- Si–N bond cleavage by F⁻ in the silicon nitride cluster model Si(OH)3-NHSiH3 in aqueous solution, explicit solvation by 4 further H2O, 1 mol dm⁻³ etchant, by an associative mechanism: ωB97M-V/C-PCM//B3LYP-D4 (remark: this method missed its lab check) Gibbs free energy of association of the separated reactants into the reactant complex at 25 °C 5.1 kJ/mol, activation free energy from the separated reactants to the first transition state (Si–F bond formation) at 25 °C 37.4 kJ/mol, free-energy difference at 25 °C (first intermediate, an adduct, minus separated reactants) 17.7 kJ/mol, relative Gibbs energy of TS2 (hydrogen transfer, 25 °C, separated reactants as zero) 55.2 kJ/mol, relative free energy at 25 °C of the adduct formed as the second intermediate, with the sum of the isolated reactants set to zero 46.5 kJ/mol, ΔG(separated reactants → adduct IM3) at 25 °C 37.5 kJ/mol
- cleavage of the Si–O bond by aqueous OH⁻ in the Si(OH)2F-OSiH3 cluster model of SiO2, explicit solvation by 6 further H2O, 1 mol dm⁻³ etchant, by an associative mechanism: PBE0-D3(BJ)/SMD//B3LYP-D4 (remark: this method missed its lab check) Gibbs free energy of association of the separated reactants into the reactant complex at 25 °C -35.4 kJ/mol, activation free energy from the separated reactants to the first transition state (Si–O bond formation) at 25 °C 18.3 kJ/mol, free-energy difference at 25 °C (first intermediate, an adduct, minus separated reactants) 15.8 kJ/mol, relative free energy at 25 °C of the adduct formed as the second intermediate, with the sum of the isolated reactants set to zero 23.8 kJ/mol, ΔG(separated reactants → adduct IM3) at 25 °C -25.3 kJ/mol, ΔG(isolated reactants → Si–O cleavage TS4) at 25 °C 12.3 kJ/mol
- aqueous cleavage of the Si-O bond of Si(OH)3-OGe(OH)3 (a cluster model of SiGe's oxide) by HF2⁻ with NH4⁺, associative mechanism, 3 additional explicit waters, preformed etchant complex at 1 mol/L: r2SCAN-D4/SMD//B3LYP-D4 (remark: this method missed its lab check) Gibbs free energy of association of the separated reactants into the reactant complex at 25 °C -9.9 kJ/mol, activation free energy from the separated reactants to the first transition state (Si–F bond formation) at 25 °C 36.5 kJ/mol, free-energy difference at 25 °C (first intermediate, an adduct, minus separated reactants) 15.5 kJ/mol, relative free energy at 25 °C of the adduct formed as the second intermediate, with the sum of the isolated reactants set to zero 21.6 kJ/mol, relative free energy of the product complex (PC) at 25 °C, with the sum of the isolated reactants set to zero -13.0 kJ/mol
- H3PO4-mediated scission of the B–N bond in B(NH2)(OH)–NHB(NH2)2 in water (boron nitride cluster model), explicit solvation by 3 further H2O, 1 mol dm⁻³ etchant, by an associative mechanism: ωB97M-V/SMD//B3LYP-D4 (remark: this method missed its lab check) Gibbs free energy of association of the separated reactants into the reactant complex at 25 °C 1.0 kJ/mol, Gibbs free energy difference ΔG at 25 °C of transition state 1 (B-O formation accompanied by H transfer) with respect to the sum of the isolated reactants 23.2 kJ/mol, free-energy difference at 25 °C (first intermediate, an adduct, minus separated reactants) -25.8 kJ/mol, Gibbs free energy of TS2 (2 H transfers) relative to the separated reactants at 25 °C -0.8 kJ/mol, relative free energy at 25 °C of the adduct formed as the second intermediate, with the sum of the isolated reactants set to zero -41.5 kJ/mol, G_rel of the 3rd TS (B-N bond-breaking step, T = 25 °C, zero at isolated reactants) 7.1 kJ/mol
- cleavage of the Ti–O bond by aqueous HF2⁻ in the Ti(OH)3-OTi(OH)3 cluster model of TiO2, explicit solvation by 2 further H2O, 1 mol dm⁻³ etchant, mechanism in which the metal first coordinates the new ligand: r2SCAN-D4/SMD//B3LYP-D4 (remark: this method missed its lab check; includes the metal's uptake of water; the metal may hold too few waters; forms with a further bridge, which can be much lower, were left out) Gibbs free energy of association of the separated reactants into the reactant complex at 25 °C -9.9 kJ/mol, Gibbs free energy difference ΔG at 25 °C of transition state 1 (Ti-F formation accompanied by H transfer) with respect to the sum of the isolated reactants 0.0 kJ/mol, free energy of intermediate 1 (bond not yet cleaved, new ligand other than water bound to the metal) at 25 °C with respect to the separated reactants -38.0 kJ/mol, Gibbs free energy change ΔG on going from the separated reactants to the second TS (Ti–F bond formation) at 25 °C -9.5 kJ/mol, ΔG(separated reactants → Int2) at 25 °C, with the bond still intact and a new ligand other than water on the metal -49.5 kJ/mol, G_rel of the 3rd TS (Ti-O bond-breaking step, T = 25 °C, zero at isolated reactants) -9.3 kJ/mol
- cleavage of the Sc–O bond by H3PO4 in water for the ScF2(H2O)-OSc(OH)2(H2O) cluster model of Sc2O3, explicit solvation by 3 further H2O, 1 mol dm⁻³ etchant, mechanism in which the metal first coordinates the new ligand: PBE0-D3(BJ)/SMD//B3LYP-D4 (remark: this method missed its lab check; includes the metal's uptake of water; the metal may hold too few waters; forms with a further bridge, which can be much lower, were left out) Gibbs free energy of association of the separated reactants into the reactant complex at 25 °C -108.4 kJ/mol, activation free energy from the separated reactants to the first transition state (Sc–O bond formation) at 25 °C -95.3 kJ/mol, free energy of intermediate 1 (bond not yet cleaved, new ligand other than water bound to the metal) at 25 °C with respect to the separated reactants -131.0 kJ/mol, ΔG(separated reactants → Int2) at 25 °C, with the bond still intact and a new ligand other than water on the metal -106.3 kJ/mol, G_rel of the 3rd TS (Sc-O bond-breaking step, T = 25 °C, zero at isolated reactants) -94.7 kJ/mol, relative free energy of the product complex (PC) at 25 °C, with the sum of the isolated reactants set to zero -107.9 kJ/mol
- Si–Si bond of the Si cluster Si(SiH3)2F–SiH3 oxidized by aqueous CH3C(O)OOH in the presence of HF, multi-step oxidation pathway, 3 extra explicit waters, 1 mol L⁻¹ pre-associated etchant: r2SCAN-D4/SMD//B3LYP-D4 (remark: this method missed its lab check) Gibbs free energy of association of the separated reactants into the reactant complex at 25 °C 23.0 kJ/mol, ΔG_IM relative to the sum of the isolated reactants (adduct intermediate, T = 25 °C) 39.0 kJ/mol, Gibbs energy at 25 °C of the 2nd TS (forming bond Si–O, breaking bonds Si–Si and O–O, 3 hydrogen transfers) minus that of the separated reactants 38.9 kJ/mol, relative free energy of the product complex (PC) at 25 °C, with the sum of the isolated reactants set to zero -481.9 kJ/mol
- the aqueous cleavage of the Si-C bond of Si(OH)2-CH2 in the ring Si(OH)2CH2(SiH2CH2) (a cluster model of SiC or SiCO) by OH⁻, 3 further explicit waters, etchant at 1 mol/L, associative path: LC-ωPBE-D3(BJ)/SMD//B3LYP-D4 (remark: this method missed its lab check) Gibbs free energy of association of the separated reactants into the reactant complex at 25 °C 4.5 kJ/mol, activation free energy from the separated reactants to the first transition state (Si–O bond formation) at 25 °C 53.1 kJ/mol, ΔG_IM relative to the sum of the isolated reactants (adduct intermediate, T = 25 °C) 35.9 kJ/mol, Gibbs free energy change ΔG on going from the separated reactants to the second TS (Si–C scission and hydrogen transfer) at 25 °C 56.9 kJ/mol, relative free energy of the product complex (PC) at 25 °C, with the sum of the isolated reactants set to zero -161.7 kJ/mol
- cleavage of the Si–Ge bond by aqueous NH2O⁻ in the SiH(GeH3)(OH)-GeH3 cluster model of SiGe, explicit solvation by 3 further H2O, 1 mol dm⁻³ etchant, by an associative mechanism: LC-ωPBE-D3(BJ)/SMD//B3LYP-D4 (remark: this method missed its lab check) Gibbs free energy of association of the separated reactants into the reactant complex at 25 °C -23.6 kJ/mol, Gibbs free energy difference ΔG at 25 °C of transition state 1 (Si-O formation accompanied by H transfer) with respect to the sum of the isolated reactants 16.7 kJ/mol, free-energy difference at 25 °C (first intermediate, an adduct, minus separated reactants) -0.8 kJ/mol, ΔG‡(TS2) with respect to the separated reactants for Si–Ge bond scission at 25 °C 10.9 kJ/mol, Gibbs free energy of the second intermediate (bond cleaved, new group on the central atom) relative to the separated reactants at 25 °C -5.5 kJ/mol, Gibbs free energy of TS3 (H transfer) relative to the separated reactants at 25 °C -0.6 kJ/mol
- H3PO4-induced scission of the Si–O linkage of SiF3-OH in the aqueous phase, explicit solvation by 3 further H2O, 1 mol dm⁻³ etchant, by an associative mechanism: ωB97M-V/SMD//B3LYP-D4 (remark: this method missed its lab check) Gibbs free energy of association of the separated reactants into the reactant complex at 25 °C 15.0 kJ/mol, free-energy difference at 25 °C (first intermediate, an adduct, minus separated reactants) 12.6 kJ/mol, relative Gibbs energy of TS2 (hydrogen transfer, 25 °C, separated reactants as zero) 27.3 kJ/mol, relative free energy at 25 °C of the adduct formed as the second intermediate, with the sum of the isolated reactants set to zero 21.2 kJ/mol, relative free energy of the product complex (PC) at 25 °C, with the sum of the isolated reactants set to zero 41.7 kJ/mol
- reaction SiH2(SiH3)-SiH3 + HF2⁻ (Si-Si cleavage, aqueous, Si cluster model), explicit solvation by 6 further H2O, 1 mol dm⁻³ etchant, by an associative mechanism: ωB97M-V/SMD//B3LYP-D4 (remark: this method missed its lab check) Gibbs free energy of association of the separated reactants into the reactant complex at 25 °C 33.6 kJ/mol, activation free energy from the separated reactants to the first transition state (Si–F bond formation) at 25 °C 81.6 kJ/mol, free-energy difference at 25 °C (first intermediate, an adduct, minus separated reactants) 68.8 kJ/mol, Gibbs free energy of the second intermediate (bond cleaved, new group on the central atom) relative to the separated reactants at 25 °C 103.3 kJ/mol, G_rel of intermediate 3 (bond cleaved, new substituent on the central atom, 25 °C, zero at isolated reactants) 97.9 kJ/mol, relative free energy of the product complex (PC) at 25 °C, with the sum of the isolated reactants set to zero -58.9 kJ/mol
- Si–Ge scission in SiGe by F⁻(aq) with NH4⁺(aq) (cluster model: SiH2(OH)-GeH3), associative mechanism, 3 additional explicit waters, preformed etchant complex at 1 mol/L: ωB97M-V/C-PCM//B3LYP-D4 (remark: this method missed its lab check) Gibbs free energy of association of the separated reactants into the reactant complex at 25 °C 19.1 kJ/mol, activation free energy from the separated reactants to the first transition state (Si–F bond formation) at 25 °C 39.7 kJ/mol, free-energy difference at 25 °C (first intermediate, an adduct, minus separated reactants) 28.3 kJ/mol, ΔG‡(TS2) with respect to the separated reactants for Si–Ge bond scission at 25 °C 32.1 kJ/mol, Gibbs free energy of the second intermediate (bond cleaved, new group on the central atom) relative to the separated reactants at 25 °C 19.2 kJ/mol, Gibbs free energy of TS3 (H transfer) relative to the separated reactants at 25 °C 18.9 kJ/mol
- the aqueous cleavage of the Si-N bond of Si(NH2)3-NH2 (a cluster model of silicon nitride) by OH⁻, 6 further explicit waters, etchant at 1 mol/L, associative path: ωB97M-V/SMD//B3LYP-D4 (remark: this method missed its lab check) Gibbs free energy of association of the separated reactants into the reactant complex at 25 °C 17.1 kJ/mol, activation free energy from the separated reactants to the first transition state (Si–O bond formation) at 25 °C 54.3 kJ/mol, free-energy difference at 25 °C (first intermediate, an adduct, minus separated reactants) 26.4 kJ/mol, relative free energy at 25 °C of the adduct formed as the second intermediate, with the sum of the isolated reactants set to zero 5.4 kJ/mol, ΔG(separated reactants → adduct IM3) at 25 °C 9.1 kJ/mol, relative free energy of the product complex (PC) at 25 °C, with the sum of the isolated reactants set to zero -48.2 kJ/mol
- aqueous-phase hydrolysis of the Si-O linkage by water in the Si(OSiH3)(OH)2-OSiH3 cluster representing SiO2, no further explicit waters, etchant at 1 mol/L, associative path: LC-ωPBE-D3(BJ)/SMD//B3LYP-D4 (remark: this method missed its lab check) Gibbs free energy of association of the separated reactants into the reactant complex at 25 °C 8.7 kJ/mol, activation free energy from the separated reactants to the first transition state (Si–O bond formation) at 25 °C 107.6 kJ/mol, ΔG_IM relative to the sum of the isolated reactants (adduct intermediate, T = 25 °C) 97.8 kJ/mol, G_rel of transition state 2 (H transfer and Si–O bond rupture, 25 °C, zero at the isolated reactants) 143.8 kJ/mol, relative free energy of the product complex (PC) at 25 °C, with the sum of the isolated reactants set to zero 34.2 kJ/mol
- oxidation of the In–N bond in the InN cluster model InCl2(H2O)-NH2 by Br2 in aqueous solution, 3 additional explicit water molecules, 1 M etchant, stepwise oxidation: ωB97M-V/SMD//B3LYP-D4 (remark: this method missed its lab check; includes the metal's uptake of water; the metal may hold too few waters) Gibbs free energy of association of the separated reactants into the reactant complex at 25 °C 10.2 kJ/mol, ΔG_rel of the first intermediate vs. separated reactants, bond still intact, metal without any new group except water, 25 °C -1.0 kJ/mol, G(INT2) − G(separated reactants), bond intact, oxidant split, no new ligand other than H2O on the metal, 25 °C -23.0 kJ/mol, ΔG(isolated reactants → TS3) at 25 °C with the In-Br bond forming in TS3 4.1 kJ/mol, Gibbs energy of the third intermediate relative to the separated reactants (with the bond whole and a new group other than water on the metal after the oxidant has split, 25 °C) -33.4 kJ/mol, ΔG(isolated reactants → In–N cleavage TS4) at 25 °C -2.3 kJ/mol
- the aqueous cleavage of the Si-Si bond of Si(NH2)3-SiH3 (a cluster model of silicon-rich nitride) by HF2⁻, 3 further explicit waters, etchant at 1 mol/L, associative path: r2SCAN-D4/SMD//B3LYP-D4 (remark: this method missed its lab check) Gibbs free energy of association of the separated reactants into the reactant complex at 25 °C 15.0 kJ/mol, activation free energy from the separated reactants to the first transition state (Si–F bond formation) at 25 °C 24.3 kJ/mol, free-energy difference at 25 °C (first intermediate, an adduct, minus separated reactants) -28.4 kJ/mol, Gibbs free energy change ΔG on going from the separated reactants to the second TS (Si–F bond formation) at 25 °C 35.9 kJ/mol, relative free energy at 25 °C of the adduct formed as the second intermediate, with the sum of the isolated reactants set to zero -3.8 kJ/mol, ΔG_TS3 relative to the separated reactants, Si-Si cleavage, 25 °C 25.6 kJ/mol
- Si–N bond scission by NH4⁺/HF2⁻ in water for the Si(NHSiH3)F2-NHSiH3 cluster model of silicon nitride, associative mechanism, 3 additional explicit waters, preformed etchant complex at 1 mol/L: ωB97M-V/C-PCM//B3LYP-D4 (remark: this method missed its lab check) Gibbs free energy of association of the separated reactants into the reactant complex at 25 °C 26.0 kJ/mol, activation free energy from the separated reactants to the first transition state (Si–F bond formation) at 25 °C 38.4 kJ/mol, free-energy difference at 25 °C (first intermediate, an adduct, minus separated reactants) 4.9 kJ/mol, Gibbs free energy of TS2 (2 H transfers) relative to the separated reactants at 25 °C 26.4 kJ/mol, relative free energy at 25 °C of the adduct formed as the second intermediate, with the sum of the isolated reactants set to zero 5.5 kJ/mol, ΔG(isolated reactants → TS3) at 25 °C with the Si-F bond forming in TS3 22.9 kJ/mol
- HF2⁻-induced Si–N bond scission at the SiF2-NH unit of the silicon nitride model ring SiF2NH(SiH2NH)3 in water, explicit solvation by 3 further H2O, 1 mol dm⁻³ etchant, by an associative mechanism: PBE0-D3(BJ)/SMD//B3LYP-D4 (remark: this method missed its lab check) Gibbs free energy of association of the separated reactants into the reactant complex at 25 °C 16.8 kJ/mol, activation free energy from the separated reactants to the first transition state (Si–F bond formation) at 25 °C 38.4 kJ/mol, free-energy difference at 25 °C (first intermediate, an adduct, minus separated reactants) 9.4 kJ/mol, Gibbs free energy of TS2 (2 H transfers) relative to the separated reactants at 25 °C 23.6 kJ/mol, relative free energy at 25 °C of the adduct formed as the second intermediate, with the sum of the isolated reactants set to zero 5.0 kJ/mol, ΔG(separated reactants → adduct IM3) at 25 °C 6.2 kJ/mol
- aqueous-phase rupture of the Si–O linkage in Si(OSiH3)3-OSiH3, a cluster mimicking SiO2, by a pair of HF molecules, associative mechanism, 3 additional explicit waters, preformed etchant complex at 1 mol/L: ωB97M-V/SMD//B3LYP-D4 (remark: this method missed its lab check) Gibbs free energy of association of the separated reactants into the reactant complex at 25 °C 36.8 kJ/mol, Gibbs free energy difference ΔG at 25 °C of transition state 1 (Si-F formation accompanied by H transfer) with respect to the sum of the isolated reactants 66.1 kJ/mol, free-energy difference at 25 °C (first intermediate, an adduct, minus separated reactants) 63.4 kJ/mol, relative free energy at 25 °C of the adduct formed as the second intermediate, with the sum of the isolated reactants set to zero 50.6 kJ/mol, ΔG(separated reactants → adduct IM3) at 25 °C 54.5 kJ/mol, G_rel of the 3rd TS (Si-O bond-breaking step, T = 25 °C, zero at isolated reactants) 54.5 kJ/mol
- the aqueous cleavage of the Ge-H bond of Ge(GeH3)3-H (a cluster model of germanium) by water (helped by H3PO4), 3 further explicit waters, etchant at 1 mol/L, direct path with no adduct: PBE0-D3(BJ)/SMD//B3LYP-D4 (remark: this method missed its lab check) Gibbs free energy of association of the separated reactants into the reactant complex at 25 °C 24.3 kJ/mol, Gibbs free energy of activation for Ge–O bond formation, Ge–H bond cleavage and 3 H transfers at 25 °C relative to the separated reactants 150.6 kJ/mol, relative free energy of the product complex (PC) at 25 °C, with the sum of the isolated reactants set to zero 32.3 kJ/mol
- the aqueous oxidation of the Si-H bond of SiH(CH3)2-H (a cluster model of hydrogen-rich SiC or SiCO) by peracetic acid, 3 further explicit waters, etchant at 1 mol/L, one-step oxidation: PBE0-D3(BJ)/SMD//B3LYP-D4 (remark: this method missed its lab check) Gibbs free energy of association of the separated reactants into the reactant complex at 25 °C 22.3 kJ/mol, ΔG‡ vs separated reactants (Si–O and H–O formation, Si–H and O–O cleavage, transfer of 2 H, 25 °C) 106.9 kJ/mol, relative free energy of the product complex (PC) at 25 °C, with the sum of the isolated reactants set to zero -412.4 kJ/mol
- aqueous-phase hydrolysis of the Zn-Te linkage by water in the Zn(OH)(H2O)2-TeH cluster representing ZnTe, hydrolysis in pure water, 3 additional explicit water molecules: r2SCAN-D4/SMD//B3LYP-D4 (remark: this method missed its lab check; includes the metal's uptake of water; the metal may hold too few waters) Gibbs free energy of association of the separated reactants into the reactant complex at 25 °C -16.9 kJ/mol, relative free energy of the product complex (PC) at 25 °C, with the sum of the isolated reactants set to zero 23.7 kJ/mol
- aqueous cleavage of the Si-Si bond of SiF3-SiH2BH3⁻ (a cluster model of boron-doped silicon) by HF, 3 further explicit waters, etchant at 1 mol/L: ωB97M-V/SMD//B3LYP-D4 (remark: this method missed its lab check) Gibbs free energy of association of the separated reactants into the reactant complex at 25 °C 28.3 kJ/mol, relative free energy of the product complex (PC) at 25 °C, with the sum of the isolated reactants set to zero -95.8 kJ/mol
- the aqueous cleavage of the Ge-H bond of Ge(GeH3)3-H (a cluster model of germanium) by NH2O⁻, 3 further explicit waters, etchant at 1 mol/L, direct path with no adduct: PBE0-D3(BJ)/SMD//B3LYP-D4 (remark: this method missed its lab check) Gibbs free energy of association of the separated reactants into the reactant complex at 25 °C 25.0 kJ/mol, Gibbs free energy of activation for Ge–O bond formation, Ge–H bond cleavage and H transfer at 25 °C relative to the separated reactants 121.6 kJ/mol, relative free energy of the product complex (PC) at 25 °C, with the sum of the isolated reactants set to zero 49.0 kJ/mol
- cleavage of the Si–O bond by HF in water for the SiF3-OSi(OH)3 cluster model of SiO2, no further explicit waters, etchant at 1 mol/L, associative path: LC-ωPBE-D3(BJ)/SMD//B3LYP-D4 (remark: this method missed its lab check) Gibbs free energy of association of the separated reactants into the reactant complex at 25 °C 10.1 kJ/mol, Gibbs free energy difference ΔG at 25 °C of transition state 1 (Si-F formation accompanied by H transfer) with respect to the sum of the isolated reactants 101.6 kJ/mol, ΔG_IM relative to the sum of the isolated reactants (adduct intermediate, T = 25 °C) 19.2 kJ/mol, relative free energy of the product complex (PC) at 25 °C, with the sum of the isolated reactants set to zero 23.4 kJ/mol
- the aqueous cleavage of the Si-N bond of Si(NHSiH3)2(NH2)-NHSiH3 (a cluster model of silicon nitride) by H3PO4 with H3O⁺, 3 further explicit waters, etchant at 1 mol/L, its parts already together, associative path: r2SCAN-D4/SMD//B3LYP-D4 (remark: this method missed its lab check) Gibbs free energy of association of the separated reactants into the reactant complex at 25 °C -30.6 kJ/mol, activation free energy from the separated reactants to the first transition state (Si–O bond formation) at 25 °C 9.9 kJ/mol, free-energy difference at 25 °C (first intermediate, an adduct, minus separated reactants) -23.0 kJ/mol, relative Gibbs energy of TS2 (hydrogen transfer, 25 °C, separated reactants as zero) -24.5 kJ/mol, relative free energy at 25 °C of the adduct formed as the second intermediate, with the sum of the isolated reactants set to zero -43.2 kJ/mol, G_rel of the 3rd TS (Si-N bond-breaking step, T = 25 °C, zero at isolated reactants) -25.8 kJ/mol
- cleavage of the In–N bond by HCl in water for the In(OH)2(H2O)-NH2 cluster model of InN, microsolvated by 3 additional H2O, c(preassociated etchant) = 1 mol/L, entering ligand first adds to the metal center: r2SCAN-D4/SMD//B3LYP-D4 (remark: this method missed its lab check; includes the metal's uptake of water; the metal may hold too few waters) Gibbs free energy of association of the separated reactants into the reactant complex at 25 °C -61.9 kJ/mol, activation free energy from the separated reactants to the first transition state (In–Cl bond formation) at 25 °C -43.2 kJ/mol, ΔG(separated reactants → intermediate) at 25 °C, with the bond still intact and a new ligand other than water on the metal -84.2 kJ/mol, ΔG‡(TS2) with respect to the separated reactants for In–N bond scission at 25 °C -32.5 kJ/mol, relative free energy of the product complex (PC) at 25 °C, with the sum of the isolated reactants set to zero -61.8 kJ/mol
- the aqueous cleavage of the Si-O bond of Si(CH2CH2CF3)(CH3)2-OSiH3 (a cluster model of a silylated oxide or low-k film) by acid hydrolysis with H3O⁺, 3 further explicit waters, etchant at 1 mol/L, associative path: r2SCAN-D4/SMD//B3LYP-D4 (remark: this method missed its lab check; probably too high, as the hydronium must stay beside the bond) Gibbs free energy of association of the separated reactants into the reactant complex at 25 °C 36.5 kJ/mol, Gibbs free energy difference ΔG at 25 °C of transition state 1 (Si-O formation accompanied by H transfer) with respect to the sum of the isolated reactants 103.6 kJ/mol, ΔG_IM relative to the sum of the isolated reactants (adduct intermediate, T = 25 °C) 103.5 kJ/mol, relative free energy of the product complex (PC) at 25 °C, with the sum of the isolated reactants set to zero 46.5 kJ/mol
- the aqueous oxidation of the Ge-Ge bond of GeH3-GeH3 (a cluster model of germanium) by H2O2 with HF, 3 further explicit waters, etchant at 1 mol/L, its parts already together, one-step oxidation: ωB97M-V/SMD//B3LYP-D4 (remark: this method missed its lab check) Gibbs free energy of association of the separated reactants into the reactant complex at 25 °C 25.9 kJ/mol, relative free energy of the product complex (PC) at 25 °C, with the sum of the isolated reactants set to zero -339.0 kJ/mol
- cleavage of the Ge–O bond by HCl in water for the Ge(OGeH3)2(OH)-OGeH3 cluster model of GeO2, associative mechanism, 3 additional explicit waters, preformed etchant complex at 1 mol/L: ωB97M-V/SMD//B3LYP-D4 (remark: this method missed its lab check) Gibbs free energy of association of the separated reactants into the reactant complex at 25 °C 7.6 kJ/mol, Gibbs free energy difference ΔG at 25 °C of transition state 1 (Ge-Cl formation accompanied by H transfer) with respect to the sum of the isolated reactants 22.7 kJ/mol, free-energy difference at 25 °C (first intermediate, an adduct, minus separated reactants) 12.8 kJ/mol, relative free energy at 25 °C of the adduct formed as the second intermediate, with the sum of the isolated reactants set to zero 13.3 kJ/mol, ΔG‡(TS2) with respect to the separated reactants for Ge–O bond scission at 25 °C 23.2 kJ/mol, relative free energy of the product complex (PC) at 25 °C, with the sum of the isolated reactants set to zero 14.2 kJ/mol
- aqueous cleavage of the Si-O bond of Si(OH)2-O in the ring Si(OH)2O(SiH2O)3 (a cluster model of SiO2) by two HF, associative mechanism, 3 additional explicit waters, preformed etchant complex at 1 mol/L: PBE0-D3(BJ)/SMD//B3LYP-D4 (remark: this method missed its lab check) Gibbs free energy of association of the separated reactants into the reactant complex at 25 °C 22.9 kJ/mol, activation free energy from the separated reactants to the first transition state (Si–F bond formation) at 25 °C 59.9 kJ/mol, free-energy difference at 25 °C (first intermediate, an adduct, minus separated reactants) 49.2 kJ/mol, relative free energy at 25 °C of the adduct formed as the second intermediate, with the sum of the isolated reactants set to zero 26.5 kJ/mol, Gibbs free energy of the third transition state (Si–O cleavage with 4 H transfers) relative to the separated reactants at 25 °C 53.7 kJ/mol, relative free energy of the product complex (PC) at 25 °C, with the sum of the isolated reactants set to zero 10.6 kJ/mol
- the aqueous oxidation of the Ge-Ge bond of GeH(OH)2-GeH3 (a cluster model of germanium) by H2SO5, 3 further explicit waters, etchant at 1 mol/L, its parts already together, multistep oxidation: LC-ωPBE-D3(BJ)/SMD//B3LYP-D4 (remark: this method missed its lab check) Gibbs free energy of association of the separated reactants into the reactant complex at 25 °C 12.2 kJ/mol, activation free energy from the separated reactants to the first transition state (Ge–O bond formation) at 25 °C 34.3 kJ/mol, free-energy difference at 25 °C (first intermediate, an adduct, minus separated reactants) 26.3 kJ/mol, relative Gibbs energy of TS2 (hydrogen transfer, 25 °C, separated reactants as zero) 32.1 kJ/mol, relative free energy at 25 °C of the adduct formed as the second intermediate, with the sum of the isolated reactants set to zero 26.7 kJ/mol, Gibbs energy of the third transition state relative to the separated reactants (2 Ge-O bonds form, Ge-Ge breaks and O-O breaks, 25 °C) 121.2 kJ/mol